crystal; case; method; remark; result
amorphous HfO2 with 6.7 OH per nm²; N atom (bonded to 2 C and Zr, and to Hf of the surface) of intact adsorbed ZrCp(NMe2)3, coverage 0.84 per nm²; HSE06 ΔSCF on r²SCAN+rVV10 geometries; "not checked against measurements; one small patch, and a learned potential made the glass; a bond of the surface opens"; N 1s CLS w.r.t. N coordinated to 2 C and 1 Zr in the free CpZr(NMe2)3 molecule -0.27 eV
amorphous Al2O3 film surface with an areal OH density of 7.2/nm²; "reaction [C2H3O2]* + MoOCl4 → Cl* + [C2H3O2]MoOCl3* at a full inhibitor layer of acetic acid (bound by AcOH + OH* → C2H3O2* + H2O; 5.4 per nm²), 1.11 nm² supercell"; rev-vdW-DF2//r²SCAN+rVV10; "not checked against measurements; an unconfirmed saddle; one patch of a glass that a learned potential made; other bonds change too; the reference layer relaxed to a lower form; the slab has a lower form"; "transition-state energy relative to the separated reactants 1.31 eV; activation barrier relative to the adsorbed state 2.00 eV"
m-zirconium(IV) oxide; F_i-H_i, ground-state configuration in each charge state; DFT-HSE06; "the pair may not be bound; it may have changed its form; not checked against measurements"; ΔE_form (-2% biaxial strain, (001) plane, q = -2, EF at VBM) 302 meV
interstitial O in a stack of monoclinic HfO2(010) between W(110) electrodes; 1.6 Å from the electrode's outer plane at interface 2, 9.4×10¹³ per cm²; DFT-HSE06; one site in one model; "Bader charge transfer from defect to electrode, in electrons gained by the electrode -0.96; oxygen Bader charge -1.34 e"
amorphous In-Ga-Zn-O (In:Ga:Zn = 2:2:1); In atom (bonded to 5 O at 2.08 to 2.18 Å), quenched, defect-free, sample ID 4; HSE06 on r²SCAN geometries; "such values missed their lab check, which had only other elements; a learned potential made the glass"; ¹¹⁵In quadrupolar coupling constant C_Q 241 MHz
amorphous In-Ga-Zn-O (In:Ga:Zn = 3:1:2); "O atom (bonded to 1 In, 1 Ga and 1 Zn; 2.71 Å from the defect) at an O vacancy holding one H (charge -1; as H on metal; the missing O was bonded to 1 In, 1 Ga and 2 Zn; nearest metals Zn at 1.9 Å, Ga at 1.9 Å, Zn at 2.4 Å, In at 3.2 Å and Ga at 3.4 Å)"; HSE06 on r²SCAN geometries; "such values missed their lab check; a learned potential made the glass; it may ionize in a larger cell; metals trap two of the electrons, and in HSE06 such forms are almost never as stable as charge +1"; ¹⁷O quadrupole coupling constant (C_Q) 5.77 MHz
gas-phase dissociation Si(nPr)F2 → Si(nPr)F + F; -; ωB97M-V//ωB97X-D3(BJ); not checked against measurements; bond dissociation energy (BDE) at 0 K 5.03 eV
wurtzite Al0.75Sc0.25N with La on 8.33% of the cation sites; stress-free, one quasi-random Al32Sc12La4N48 cell; DFT-r2SCAN; the same calculation in r2SCAN+rVV10 missed its lab check; "ε∞ (E ⊥ c) 5.26; ion-clamped dielectric constant parallel to c 5.39"
the gas-phase ion-pair formation e⁻ + MgH(NHMe) → Mg(NHMe)⁺ + H⁻ + e⁻; -; PBE0-D3(BJ)//ωB97X-D3(BJ); not checked against measurements; thermochemical threshold at 0 K 9.32 eV
Pb-substituted Pbca ZrO2 (antipolar orthorhombic), Pb/(all cations) = 3.12%, compensating O vacancy site fraction = 1.56%; unstressed, disorder represented by a single Zr31PbO63 quasirandom cell; HSE06 on r²SCAN+rVV10 geometries; not checked against measurements; computed Eg (counting any defect levels) 4.16 eV
α-cristobalite SiO2(101) with 4.9 single silanols per nm²; "band of the torsion of OH bonded to Si (mixed with the bend of HfH bonded to five C, N and O; the lower in wavenumber of 2 such; one mode per cell) at the reacting site after the step O-Hf(C5H5)(NMe2)2* → O-HfH(C5H5)(NMe2)* + MeN=CH2 (earlier: HfCp(NMe2)3 binds at O-H and loses NMe2 as HNMe2), 1.6 nm² cell"; r²SCAN+rVV10; "such values missed their lab check in r2SCAN+rVV10; the product may have lower forms; less sure, as it couples to atoms that were held"; "vibrational frequency in the harmonic approximation 447 cm-1; harmonic wavenumber with deuterium substituted for hydrogen 324 cm-1"
Sn-doped InGaZnO4 (R3m, 6.25% of Zn sites, 7.7×10²⁰ cm⁻³); crystal with Ga and Zn in separate layers, periodic array of neutral dopants, at the undoped r2SCAN lattice, site symmetry 3m; DFT-r2SCAN; not checked against measurements; "average distance from Sn to its nearest neighbors 2.039 Å; minimum nearest-neighbour distance of Sn 2.038 Å; longest bond length around Sn 2.040 Å; distance of Sn from the ideal lattice position 0.03 Å; average bond length of the replaced host atom before doping 1.987 Å"
gas-phase reaction CHCCHCCHCHO → CHCCHCCH + HCO; -; a collision-limit estimate on ωB97M(2)//PBE0-D3(BJ) with Lindemann falloff; not checked against measurements; upper bound on the rate constant as log10(k/s⁻¹), 300 °C, 100 Pa N2 -7.8
amorphous In-Ga-Zn oxide (In:Ga:Zn = 2:1:1); "O atom (neighbours Ga at 1.80 Å (which has 4 O), Zn at 1.96 Å (4 O), In at 2.12 Å (6 O); 3.21 Å from the defect) at interstitial H (charge -1; as H on metal; nearest metals Zn at 1.6 Å, In at 1.8 Å, In at 3.2 Å, In at 3.4 Å and Ga at 3.5 Å)"; LAK on r²SCAN geometries; "such values missed their lab check; a learned potential made the glass; usually not the lowest form at this charge; includes a lasting rearrangement of the glass"; "¹⁷O quadrupole coupling constant (C_Q) 4.27 MHz; asymmetry ηQ of the quadrupole coupling tensor 0.77"
otherwise H-covered Si(001)-(2×1) with SB steps (rebonded); reaction SiCl4(g) → SiCl3* + Cl* (dissociative adsorption) at the two atoms of the upper terrace's last dimer (bare Si and bare Si), 4.73 nm² surface cell; transition-state theory on HSE06-D3(BJ)//r²SCAN+rVV10 with a ωB97M-V cluster correction; "r2SCAN+rVV10 missed its lab check on barriers; a barrierless path may exist"; "log10[k(800 °C)/s⁻¹], starting from the adsorbed state 9.8; log10[k(1000 °C)/s⁻¹], starting from the adsorbed state 10.2"
4H-SiC(0001) with a monolayer of OH (one on each top-layer Si); etch step (*C)3Si(OH) + H2O(g) + H2O(g) → (*C)2Si(OH)2 + *CH + H2O(g) (H2O breaking the Si-C back bond, with a second H2O as the proton's relay), 0.98 nm² surface cell; r²SCAN+rVV10; on the hexagonally stacked one of this polytype's two terraces; "energy of the highest occupied state of the initial slab, referenced to vacuum -5.79 eV; E_LUMO − E_vac of the slab before reaction -3.01 eV; vacuum-aligned highest occupied level of the product slab, free of gaseous products -5.78 eV; bottom of the slab's unoccupied states relative to vacuum at the end of the step, with any evolved gas removed -3.05 eV"